wurtzite ZnO in P63mc, Te on O's site, charge +1, spin 1/2, about C1 symmetry, nucleus: Zn with 3 O at 1.94 to 1.95 Å and 1 Te at 2.64 Å, 2.64 Å from the atom with the most spin; HSE06 (remark: the isotropic part lacks core polarization); ⁶⁷Zn principal hyperfine coupling constant (smallest in magnitude): -21.4 MHz; zinc-67 hyperfine interaction along the principal axis of intermediate coupling strength: -40.0 MHz; principal component of A(⁶⁷Zn) with the largest absolute value: -40.4 MHz